{"compound": "Pt₃Ga₂Sb", "space_group": "Cmcm, #63", "method": "DFT-r2SCAN", "unscreened plasma energy of free electrons [eV]": 5.56, "least unscreened plasma energy over polarisations [eV]": 5.07, "lowest plasmon [eV]": 16.77, "plasmonic quality −ε1/ε2 at 633 nm": 0.64, "sunlight absorbed by an opaque piece [%]": 35, "daylight through a 10 nm film [%]": 34}
{"compound": "Sr₂Rh₄AuSn₃", "space_group": "P4̄m2, #115", "method": "DFT-r2SCAN", "unscreened plasma energy of free electrons [eV]": 3.14, "least unscreened plasma energy over polarisations [eV]": 2.32, "lowest plasmon [eV]": 12.17, "plasmonic quality −ε1/ε2 at 633 nm": 0.31, "sunlight absorbed by an opaque piece [%]": 41, "daylight through a 10 nm film [%]": 31}
{"compound": "Ca₃Au₄Zn₇", "space_group": "C2/m, #12", "method": "DFT-r2SCAN", "unscreened plasma energy of free electrons [eV]": 4.81, "least unscreened plasma energy over polarisations [eV]": 4.12, "lowest plasmon [eV]": 11.08, "plasmonic quality −ε1/ε2 at 633 nm": 1.1, "sunlight absorbed by an opaque piece [%]": 26, "daylight through a 10 nm film [%]": 28}
{"compound": "ThIrIn₅", "space_group": "P4/mmm, #123", "method": "DFT-r2SCAN", "unscreened plasma energy of free electrons [eV]": 4.97, "least unscreened plasma energy over polarisations [eV]": 3.65, "lowest plasmon [eV]": 12.54, "sunlight absorbed by an opaque piece [%]": 41, "daylight through a 10 nm film [%]": 21, "width of hyperbolic range [eV]": 0.00}
{"compound": "Ca2ScPd4Sn3", "space_group": "P-4m2", "method": "DFT-r2SCAN", "unscreened plasma energy of free electrons [eV]": 3.62, "least unscreened plasma energy over polarisations [eV]": 2.35, "lowest plasmon [eV]": 12.03, "plasmonic quality −ε1/ε2 at 633 nm": 0.49, "sunlight absorbed by an opaque piece [%]": 40, "daylight through a 10 nm film [%]": 43}
{"compound": "Rh₂CuBi", "space_group": "Fm3̄m, #225", "method": "DFT-r2SCAN", "unscreened plasma energy of free electrons [eV]": 4.79, "lowest plasmon [eV]": 13.04, "plasmonic quality −ε1/ε2 at 633 nm": 0.14, "sunlight absorbed by an opaque piece [%]": 44, "daylight through a 10 nm film [%]": 31, "mean interband ε2 from 800 to 2500 nm": 28}
{"compound": "NiRuIn₂", "space_group": "P4/mmm, #123", "method": "DFT-r2SCAN", "unscreened plasma energy of free electrons [eV]": 4.51, "least unscreened plasma energy over polarisations [eV]": 4.03, "lowest plasmon [eV]": 12.73, "plasmonic quality −ε1/ε2 at 633 nm": 0.15, "sunlight absorbed by an opaque piece [%]": 46, "daylight through a 10 nm film [%]": 33}
{"compound": "Sr2Ca2Mg3", "space_group": "Cmmm", "method": "DFT-r2SCAN", "unscreened plasma energy of free electrons [eV]": 4.31, "least unscreened plasma energy over polarisations [eV]": 4.17, "lowest plasmon [eV]": 8.71, "plasmonic quality −ε1/ε2 at 633 nm": 0.67, "sunlight absorbed by an opaque piece [%]": 32, "daylight through a 10 nm film [%]": 46}
{"compound": "Sc4NiCu2Ag", "space_group": "R-3m", "method": "DFT-r2SCAN", "unscreened plasma energy of free electrons [eV]": 4.89, "least unscreened plasma energy over polarisations [eV]": 4.75, "lowest plasmon [eV]": 12.46, "plasmonic quality −ε1/ε2 at 633 nm": 0.29, "sunlight absorbed by an opaque piece [%]": 40, "daylight through a 10 nm film [%]": 51}
{"compound": "BaNi2P4", "space_group": "Immm", "method": "DFT-r2SCAN", "unscreened plasma energy of free electrons [eV]": 3.52, "least unscreened plasma energy over polarisations [eV]": 3.10, "lowest plasmon [eV]": 14.18, "sunlight absorbed by an opaque piece [%]": 55, "daylight through a 10 nm film [%]": 36, "width of hyperbolic range [eV]": 0.00}
{"compound": "YbPd₂Sn", "space_group": "Fm3̄m, #225", "method": "DFT-r2SCAN", "unscreened plasma energy of free electrons [eV]": 5.29, "lowest plasmon [eV]": 13.49, "plasmonic quality −ε1/ε2 at 633 nm": 0.66, "sunlight absorbed by an opaque piece [%]": 38, "daylight through a 10 nm film [%]": 40, "mean interband ε2 from 800 to 2500 nm": 21}
{"compound": "SmCd₂", "space_group": "P6/mmm, #191", "method": "DFT-r2SCAN", "unscreened plasma energy of free electrons [eV]": 4.79, "least unscreened plasma energy over polarisations [eV]": 4.16, "lowest plasmon [eV]": 7.23, "plasmonic quality −ε1/ε2 at 633 nm": 0.52, "sunlight absorbed by an opaque piece [%]": 43, "daylight through a 10 nm film [%]": 41}
{"compound": "Co₂ZnGa", "space_group": "P4/mmm, #123", "method": "DFT-r2SCAN", "unscreened plasma energy of free electrons [eV]": 4.00, "lowest plasmon [eV]": 16.75, "sunlight absorbed by an opaque piece [%]": 45, "daylight through a 10 nm film [%]": 24, "mean interband ε2 from 800 to 2500 nm": 28}
{"compound": "Ti₃Ni₃Pd", "space_group": "P6₃/m, #176", "method": "DFT-r2SCAN", "unscreened plasma energy of free electrons [eV]": 2.12, "least unscreened plasma energy over polarisations [eV]": 2.07, "lowest plasmon [eV]": 12.71, "sunlight absorbed by an opaque piece [%]": 43, "daylight through a 10 nm film [%]": 15, "width of hyperbolic range [eV]": 0.00}
{"compound": "EuNi₄B", "space_group": "P6/mmm, #191", "method": "DFT-r2SCAN", "unscreened plasma energy of free electrons [eV]": 2.81, "least unscreened plasma energy over polarisations [eV]": 2.30, "plasmonic quality −ε1/ε2 at 633 nm": 0.05, "sunlight absorbed by an opaque piece [%]": 40, "daylight through a 10 nm film [%]": 21, "width of hyperbolic range [eV]": 0.00}
{"compound": "Mo₃Ni₂Pt₄", "space_group": "C2/m, #12", "method": "DFT-r2SCAN", "unscreened plasma energy of free electrons [eV]": 3.21, "least unscreened plasma energy over polarisations [eV]": 3.06, "sunlight absorbed by an opaque piece [%]": 34, "daylight through a 10 nm film [%]": 9, "width of hyperbolic range [eV]": 0.00, "mean interband ε2 from 800 to 2500 nm": 62}
{"compound": "MgCoRuSn", "space_group": "F4̄3m, #216", "method": "DFT-r2SCAN", "unscreened plasma energy of free electrons [eV]": 4.32, "lowest plasmon [eV]": 18.26, "plasmonic quality −ε1/ε2 at 633 nm": 0.24, "sunlight absorbed by an opaque piece [%]": 43, "daylight through a 10 nm film [%]": 29, "mean interband ε2 from 800 to 2500 nm": 29}
{"compound": "SrCa₂Ag₉", "space_group": "R3̄m, #166", "method": "DFT-r2SCAN", "unscreened plasma energy of free electrons [eV]": 4.52, "least unscreened plasma energy over polarisations [eV]": 4.37, "lowest plasmon [eV]": 8.39, "plasmonic quality −ε1/ε2 at 633 nm": 2.8, "sunlight absorbed by an opaque piece [%]": 18, "daylight through a 10 nm film [%]": 53}
{"compound": "HfNb₈", "space_group": "C2/m, #12", "method": "DFT-r2SCAN", "unscreened plasma energy of free electrons [eV]": 5.71, "least unscreened plasma energy over polarisations [eV]": 4.87, "lowest plasmon [eV]": 10.31, "plasmonic quality −ε1/ε2 at 633 nm": 0.31, "sunlight absorbed by an opaque piece [%]": 31, "daylight through a 10 nm film [%]": 25}
{"compound": "Nb2CuZn", "space_group": "P4/mmm", "method": "DFT-r2SCAN", "unscreened plasma energy of free electrons [eV]": 6.12, "least unscreened plasma energy over polarisations [eV]": 4.27, "lowest plasmon [eV]": 16.03, "sunlight absorbed by an opaque piece [%]": 38, "daylight through a 10 nm film [%]": 21, "width of hyperbolic range [eV]": 0.00}
{"compound": "TaSn₂", "space_group": "I4/mcm, #140", "method": "DFT-r2SCAN", "unscreened plasma energy of free electrons [eV]": 5.21, "least unscreened plasma energy over polarisations [eV]": 4.97, "lowest plasmon [eV]": 16.74, "sunlight absorbed by an opaque piece [%]": 43, "daylight through a 10 nm film [%]": 24, "width of hyperbolic range [eV]": 0.00}
{"compound": "SrLaMg2", "space_group": "P4/mmm", "method": "DFT-r2SCAN", "unscreened plasma energy of free electrons [eV]": 1.89, "least unscreened plasma energy over polarisations [eV]": 1.65, "lowest plasmon [eV]": 9.82, "plasmonic quality −ε1/ε2 at 633 nm": 0.20, "sunlight absorbed by an opaque piece [%]": 41, "daylight through a 10 nm film [%]": 36}
{"compound": "Fe₅B₃", "space_group": "I4/mcm, #140", "method": "DFT-r2SCAN", "unscreened plasma energy of free electrons [eV]": 4.45, "least unscreened plasma energy over polarisations [eV]": 4.24, "plasmonic quality −ε1/ε2 at 633 nm": 0.04, "sunlight absorbed by an opaque piece [%]": 40, "daylight through a 10 nm film [%]": 24, "mean interband ε2 from 800 to 2500 nm": 39}
{"compound": "Zr5Ta", "space_group": "Cm", "method": "DFT-r2SCAN", "unscreened plasma energy of free electrons [eV]": 3.63, "least unscreened plasma energy over polarisations [eV]": 3.23, "lowest plasmon [eV]": 17.23, "plasmonic quality −ε1/ε2 at 633 nm": 0.17, "sunlight absorbed by an opaque piece [%]": 36, "daylight through a 10 nm film [%]": 23}
{"compound": "SrAgZn2Ge", "space_group": "Imm2", "method": "DFT-r2SCAN", "unscreened plasma energy of free electrons [eV]": 5.28, "least unscreened plasma energy over polarisations [eV]": 4.63, "lowest plasmon [eV]": 11.88, "sunlight absorbed by an opaque piece [%]": 43, "daylight through a 10 nm film [%]": 30, "width of hyperbolic range [eV]": 0.00}
{"compound": "La₈Ge₃AsTe₄", "space_group": "R3̄m, #166", "method": "r2SCAN+rVV10", "unscreened plasma energy of free electrons [eV]": 2.35, "least unscreened plasma energy over polarisations [eV]": 2.28, "lowest plasmon [eV]": 0.60, "width of clear window above plasmon [eV]": 0.04, "sunlight absorbed by an opaque piece [%]": 66, "daylight through a 10 nm film [%]": 47}
{"compound": "Ca₂MgPd₂", "space_group": "P4/mbm, #127", "method": "DFT-r2SCAN", "unscreened plasma energy of free electrons [eV]": 4.58, "least unscreened plasma energy over polarisations [eV]": 3.87, "lowest plasmon [eV]": 7.37, "plasmonic quality −ε1/ε2 at 633 nm": 0.99, "sunlight absorbed by an opaque piece [%]": 33, "daylight through a 10 nm film [%]": 45}
{"compound": "La8Mg2Zn", "space_group": "C2/m", "method": "DFT-r2SCAN", "unscreened plasma energy of free electrons [eV]": 2.43, "least unscreened plasma energy over polarisations [eV]": 2.16, "lowest plasmon [eV]": 10.48, "plasmonic quality −ε1/ε2 at 633 nm": 0.59, "sunlight absorbed by an opaque piece [%]": 32, "daylight through a 10 nm film [%]": 22}
{"compound": "ScPd₅S", "space_group": "P4/mmm, #123", "method": "DFT-r2SCAN", "unscreened plasma energy of free electrons [eV]": 2.84, "least unscreened plasma energy over polarisations [eV]": 2.65, "lowest plasmon [eV]": 11.82, "plasmonic quality −ε1/ε2 at 633 nm": 0.04, "sunlight absorbed by an opaque piece [%]": 45, "daylight through a 10 nm film [%]": 25}
{"compound": "YNi₂Tl", "space_group": "Pmma, #51", "method": "DFT-r2SCAN", "unscreened plasma energy of free electrons [eV]": 4.04, "least unscreened plasma energy over polarisations [eV]": 3.78, "lowest plasmon [eV]": 11.66, "plasmonic quality −ε1/ε2 at 633 nm": 0.28, "sunlight absorbed by an opaque piece [%]": 38, "daylight through a 10 nm film [%]": 26}
{"compound": "Rb₃Pb₄F₁₂", "space_group": "Im3̄, #204", "method": "DFT-r2SCAN", "unscreened plasma energy of free electrons [eV]": 1.92, "lowest plasmon [eV]": 1.18, "interband onset [eV]": 4.97, "width of clear window above plasmon [eV]": 3.78, "sunlight absorbed by an opaque piece [%]": 82, "daylight through a 10 nm film [%]": 99}
{"compound": "AuZn₇", "space_group": "Fm3̄m, #225", "method": "DFT-r2SCAN", "unscreened plasma energy of free electrons [eV]": 9.15, "lowest plasmon [eV]": 11.32, "plasmonic quality −ε1/ε2 at 633 nm": 3.3, "sunlight absorbed by an opaque piece [%]": 11, "daylight through a 10 nm film [%]": 22, "mean interband ε2 from 800 to 2500 nm": 59}